DFT results

Calculations on monoclinic Hf0.5Zr0.5O2, space group P21/c, with Ge substituted on 6.25% of the cation sublattice (clamped to the polar phase's (001) plane at -3% biaxial strain, in its own lowest orientation, one quasi-random Hf15Zr15Ge2O64 cell) with r²SCAN+rVV10 yield an effective coordination number of Ge of 5.7, a mean bond length of Ge of 1.912 Å, an effective coordination number of Hf of 6.5, a mean bond length of Hf of 2.102 Å, an effective coordination number of Zr of 6.4 and a mean bond length of Zr of 2.109 Å.